DFT results

When Hg3Cd8WTe12 (P1) is calculated with r²SCAN+rVV10, the theoretical band gap is 0.00 eV.